Computed values

## zinc oxide
BLYP results
computed Eg: 0.99 eV
expt.: band gap 3.4 eV (wurtzite, 300 K)

## Cu2NaTe2Tl in P-3m1, trigonal
DFT (r2SCAN) results
computed Eg: 0.61 eV

## InPd2W in P4/mmm, tetragonal
HSE12s+SOC results
computed Eg: 0.00 eV

## Ni2Si2Zr in I4/mmm, tetragonal, under biaxial strain of +2.4% in the (001) plane, other dimensions fixed
hybrid DFT (HSE06) results
computed Eg: 0.00 eV

## α′-Ag3In in Pm-3m, cubic, applied [110]–[001] shear of +3.6%
hybrid DFT (HSE06) results
computed Eg: 0.00 eV

## L12 Co3Ta in Pm-3m, cubic
DFT (PBEsol) results
computed Eg: 0.00 eV

## CdCN2 in R-3m
DSH results
computed Eg: 4.52 eV

## Ag2Al in C2/c, on the lattice of Ag2In
HISS results
computed Eg: 0.00 eV

## Ti2TaLi in P4/mmm, on the lattice of Ti2TaZn
DFT (PBEsol) results
computed Eg: 0.00 eV

## Rb2PdF6 in P-3m1, on the lattice of K2PdF6
DD-r2SCANH results
computed Eg: 7.09 eV

## Ba2C2Te in C2/m, monoclinic
rev-vdW-DF2 results
computed Eg: 1.46 eV

## S3Se3Sn2Ti in P3m1, trigonal
DFT-LDA results
remark: doubtful: the gap is so narrow that the bands may be crossed or inverted
computed Eg: 0.05 eV

## LT-GePtTi, 10 GPa
PBEsol+SOC results
computed Eg: 0.68 eV

## AsGa4In2N2Sb3 in P1, triclinic
DFT (r2SCAN) results
computed Eg: 0.00 eV

## Au4Ba2CdMgZn4 in C2/m, monoclinic
DFT (PBEsol) results
computed Eg: 0.00 eV

## Br6InNa2Sb in R3, rhombohedral
DSH results
computed Eg: 3.23 eV

## Mo3Te8W in Imm2, orthorhombic, +1.5% (010) biaxial strain
GW (G0W0 from r2SCAN) results
computed Eg: 1.05 eV

## HfS6TiZr in Cm, monoclinic, uniaxially strained by +2.4% along [010], zero transverse strain
TASK results
computed Eg: 1.09 eV

## HfTa2 in P-62m, hexagonal
HISS results
computed Eg: 0.00 eV

## hexagonal tungsten disilicide, +0.8% axial strain in the [11-20] direction
hybrid DFT (HSE06) results
computed Eg: 0.36 eV
expt.: WSi2 (hexagonal, P6222): band gap 0.4 eV (film, resistivity vs temperature)

## Al3AsInP3 in R3m, rhombohedral
SCAN0 results
computed Eg: 2.78 eV

## BiCsF6K2 in R3, rhombohedral
r2SCAN+D3(BJ) results
computed Eg: 5.31 eV

## TiPd in P4/nmm
hybrid DFT (HSE06) results
computed Eg: 0.00 eV

## AlAsGa2P2 in P-3m1, trigonal, 1.5 GPa
hybrid DFT (HSE06) results
computed Eg: 0.00 eV

## Ag5Ni in Cmmm, orthorhombic, +1.5% (001) biaxial strain
hybrid DFT (HSE06) results
computed Eg: 0.00 eV

## ThOsH6 in R-3m, +3% biaxial strain in the (10-10) plane, other dimensions held
MS-B86bl results
computed Eg: 2.12 eV

## Zn3S2Se in R3m, +1.5% biaxial strain in the (0001) plane
hybrid DFT (HSE06) results
computed Eg: 2.76 eV

## CoCu2Ni in I-4m2, tetragonal
hybrid DFT (HSE06) results
computed Eg: 0.00 eV

## HfPt4Sb4Ti2 in I-42m, tetragonal
DFT (PBEsol) results
computed Eg: 0.82 eV

## BiIn2Ni4SbTi4 in I-4, tetragonal, -0.5% (001) biaxial strain
DFT (PBEsol) results
computed Eg: 0.42 eV

## Cu5Nb in F-43m, cubic, at the lattice parameters of ZrCu5
r2SCAN+SOC results
computed Eg: 0.00 eV

## FrScTe2 in P63/mmc, hexagonal
hybrid DFT (HSE06) results
computed Eg: 1.64 eV